Computed values

compound & space group & case & theory & remark & result \\
\hline
silicon (100) surface in the 2×1 reconstruction with one hydrogen atom bonded to each dimer atom & - & surface Si atom (bonded to 3 Si, and to Hf of the adsorbate; 0.1 Å above the adsorbate-free surface's top heavy atom) beside the adsorbed product of the step Si-H* + HfI4 → Si-HfI3* + HI, surface concentration Γ = 0.85 nm⁻² & r2SCAN ΔSCF on r2SCAN+rVV10 geometries & its lab check passed, but had no case like this; the product may have lower forms & Si 2p3/2 core-electron binding energy (CEBE) from the adsorbate-free substrate's vacuum level on a scale anchored to one measured line 103.61 eV; ΔE_B(Si 2p3/2) relative to the substrate line -0.24 eV; ΔBE_initial(Si 2p3/2) vs. substrate peak -0.26 eV; relaxation contribution to the Si 2p3/2 chemical shift with respect to the substrate peak 0.02 eV \\
4H-SiC & - & P-for-Si substitution complexed with a H interstitial, h configuration on the Si sublattice, M(q = +2) = 0 μ_B, M(q = +1) = 1 μ_B, with the q = +2 state metastable & DD-r2SCAN & one charge is never the lowest (negative U); the pair isn't bound at some charges; one vibration describes it poorly; from an extrapolated curve; such values missed their lab check & S (q = +1, from the q = +2 geometry) 16 \\
amorphous InGaZnO4 & - & Zn atom (bonded to 4 O; 3.13 Å from the defect) at interstitial H (charge -1; as a hydroxyl; nearest metals Ga at 2.4 Å, Ga at 2.4 Å, Zn at 2.6 Å, Zn at 3.1 Å and Zn at 3.1 Å) & r2SCAN & not checked against measurements; a learned potential made the glass; metals trap two of the electrons, and in HSE06 such forms are almost never as stable as charge +1; includes a lasting rearrangement of the glass; without the cell's charged background, about 0.2 eV higher per unit of positive charge; with the core hole its sign may differ & initial-state contribution to the Zn 1s binding energy shift from the average over Zn atoms in the defect-free film -0.03 eV; Zn 1s binding energy shift in the initial-state approximation, relative to the same atom without the defect 0.05 eV \\
a-In-Zn-O (cation ratio In:Zn = 2:1) & - & O atom (bonded to 2 In and 1 Zn; 3.71 Å from the defect) at an O vacancy (charge +2; the missing O was bonded to 3 In; nearest metals In at 2.1 Å, In at 2.6 Å, In at 3.4 Å, In at 3.5 Å and In at 3.5 Å) & LAK on r2SCAN geometries & such values missed their lab check; a learned potential made the glass & ¹⁷O quadrupolar coupling constant C_Q 4.48 MHz \\
P2O5-SiO2 glass with an atomic ratio Si:P of 8:1 (model composition Si₃₂P₄O₇₄) & - & reaction P-O + HCl → P-Cl + H-O of one molecule with one P-O bond, for cleavage of an individual 1.58 Å P–O bond chosen for a low-lying transition state, target P bearing 4 O, departing O shared by 1 P and 1 Si, bridging angle 137° & transition-state theory on r2SCAN+rVV10 & not checked against measurements; the glass is a bond-switching model; other bonds change too; may be several orders of magnitude too high; the highest of 2 saddles; no tunnelling or back reaction & common logarithm of the rate constant in s⁻¹ at T = 25 °C, given a molecule neighboring the bond -13.3; log10 of the reaction rate per bond in s⁻¹ at 25 °C, in equilibrium with the gas at 1 bar -17.1 \\
Si solutes at the symmetric Σ11 (113)[11̄0] tilt boundary in fcc Al & - & 1.08 at/nm² of solute & PBEsol & the same calculation in r2SCAN missed its lab check & most negative segregation energy among the sites, from the most stable site in bulk Al (negative = attractive) -0.10 eV \\
gaseous MnH(CO)2 & - & name: dicarbonylhydridomanganese & ωB97X-D3(BJ) & a ground state's spin is unsure & Hirshfeld charge on Mn 0.19 e; Hirshfeld charge on H -0.20 e; net Hirshfeld charge of each carbonyl (CO) ligand 0.01 e; Hirshfeld spin population on the Mn atom 4.12; Hirshfeld spin population on the H atom 0.02; Hirshfeld spin population ρ_s of each carbonyl -0.07 \\
the aqueous equilibrium [Al(C3H2O4)(H2O)4]⁺ ⇌ [Al(C3H2O4)(OH)(H2O)3] + H⁺ & - & ligand, in any protonation state: malonate & LC-ωPBE-D3(BJ)/SMD//B3LYP-D4 with no outer waters and a literature proton hydration energy & the same calculation in ωB97M-V/SMD missed its lab check; the method's mean absolute error on like measurements is 4.1 log units & −log K_a at 25 °C 3.8 \\
cubic SrPtGe & P2₁3 & DFT-r2SCAN optimised crystal structure & LAK & - & ⟨v_F⟩ 6.33 ×10⁵ m/s \\
nitrogen substituting for oxygen in amorphous indium gallium oxide with In:Ga = 3:1 & - & on a fourfold-coordinated O site with Ga (1.89, 1.98 Å) and In (2.15, 2.45 Å) neighbors in the defect-free host & HSE06 (relaxed in HSE06) & a learned potential made the glass; not checked against measurements, and a related check on crystals missed; one site in one model & energy of reaction of ½N₂ with the oxygen vacancy of charge 0 to give a filled site of charge -1 (Fermi level at the bottom of the conduction band, negative if energetically favourable) 0.06 eV; energy of reaction of ½N₂ with the oxygen vacancy of charge +2 to give a filled site of charge -1 (Fermi level at the bottom of the conduction band, negative if energetically favourable) 1.65 eV \\
unsupported 5-cation-layer Hf₀.₅Zr₀.₅O₂ (101) slab cleaved from the tetragonal P42/nmc phase & - & Miller indices referred to a 3.6 × 3.6 × 5.2 Å cell, alternating Hf and Zr planes, 1 O adsorbed as peroxide per 45 Å² cell on each surface & r2SCAN+rVV10 & not checked against measurements; the k-mesh can miss a band edge & ionization energy averaged over both surfaces 6.83 eV; electron affinity averaged over both surfaces 3.42 eV; theoretical VBM–CBM gap (counting any surface states) 3.42 eV \\
CH₃ on O/Ru(0001) at an O precoverage of 13.8 atoms/nm² & - & simulation cell of 1.02 nm² in the surface plane & optB88-vdW//rev-vdW-DF2 & the same calculation in rev-vdW-DF2 missed its lab check on clean surfaces & adsorption energy (negative values indicate binding) -1.08 eV; shift in adsorption energy vs. the clean surface (positive if weaker) 1.26 eV \\
gas-phase dissociative electron attachment e⁻ + IrCp(OH2) → IrCp⁻ + H2O & - & - & r2SCAN-D4//ωB97X-D3(BJ) & not checked against measurements; a ground state's spin is unsure & thermochemical threshold at 0 K -0.27 eV \\
amorphous SiO2 with 4.1 OH per nm² & - & reaction O-H* + Hf(NMe2)4 → O-Hf(NMe2)3* + HNMe2 (Hf(NMe2)4 = tetrakis(dimethylamido)hafnium) at a full inhibitor layer of benzotriazole (bound by benzotriazole + OH* → C6H4N3* + H2O; 2.1 per nm²), less one molecule per cell,, 1.45 nm² cell, gas at 10 Pa & transition-state theory on HSE06-D3(BJ)//r2SCAN+rVV10 & not checked against measurements; one patch of a glass that a learned potential made; the reference layer relaxed to a lower form; the slab has a lower form; with estimated vibrations & log10 of the net rate per site in s⁻¹ at 150 °C, for this reaction in the absence of competing ones 1.8; log10 of the net rate per site in s⁻¹ at 250 °C, for this reaction in the absence of competing ones 0.7; log10 of the net rate per site in s⁻¹ at 350 °C, for this reaction in the absence of competing ones 0.0 \\
amorphous In-Ga-Zn oxide (In:Ga:Zn = 3:1:1) & - & O atom (bonded to 3 In; 2.77 Å from the defect) at an O vacancy holding one H (charge +1; as H on metal; the missing O was bonded to 2 In, 1 Ga and 1 Zn; nearest metals Ga at 1.9 Å, In at 2.4 Å, In at 2.5 Å, Zn at 2.6 Å and In at 3.4 Å) & r2SCAN & such values missed their lab check; a learned potential made the glass & ¹⁷O quadrupolar coupling constant C_Q 4.91 MHz; EFG asymmetry parameter η 0.67 \\
breakdown of CC(O)O already adsorbed on molybdenum (110) into CO₂* and adsorbed C & - & - & rev-vdW-DF2 & this method missed its lab check & energy barrier for the surface reaction from the adsorbed initial state 1.01 eV \\